At the r2SCAN level, an O atom (neighbours Ga at 1.82 Å (which has 4 O), In at 2.05 Å (5 O), In at 2.25 Å (4 O); 3.21 Å from the defect) at an O vacancy holding one H (charge -1; as H on metal; the missing O was bonded to 2 In and 1 Ga; nearest metals In at 1.9 Å, Ga at 1.9 Å, In at 2.1 Å, Zn at 3.9 Å and Zn at 3.9 Å) in InGaZnO₄ (amorphous, low density, 5.53 g/cm³) (remark: such values missed their lab check; a learned potential made the glass; metals trap two of the electrons, and in HSE06 such forms are almost never as stable as charge +1) shows a C_Q (e²qQ/h) of ¹⁷O of 4.09 MHz and a η (EFG) of 0.30. According to HSE06 on r2SCAN geometries, an O atom (bonded to 2 In, 1 Ga and 1 Zn; 3.51 Å from the defect) at interstitial H (charge -1; as H on metal; nearest metals Zn at 1.6 Å, In at 2.0 Å, Zn at 3.0 Å, Ga at 3.1 Å and Zn at 3.2 Å) in In-Ga-Zn oxide (amorphous, 5:1:6 metal atomic ratio) (remark: such values missed their lab check; a learned potential made the glass; usually not the lowest form at this charge) has a C_Q (e²qQ/h) of ¹⁷O of 1.40 MHz. According to HSE06 on r2SCAN geometries, an O atom (bonded to 3 Ga; 2.91 Å from the defect) at interstitial H (charge -1; as H on metal; nearest metals Ga at 1.6 Å, Ga at 2.1 Å, Ga at 2.8 Å, Ga at 2.8 Å and Ga at 3.5 Å) in Ga₂O₃ with an amorphous structure (remark: such values missed their lab check; a learned potential made the glass; usually not the lowest form at this charge) has a C_Q (e²qQ/h) of ¹⁷O of 4.98 MHz.